First-principles data

DFT-PBEsol predicts that aragonite (CCaO3) has an ε_inf of 2.95. When CCaO3 (calcite, R-3c) is measured, the electronic permittivity is 2.683 (in the basal plane, extrapolated from visible refractive index, refractive index dispersion).
BLYP gives ilmenite NiO3Ti an ε_inf of 7.95.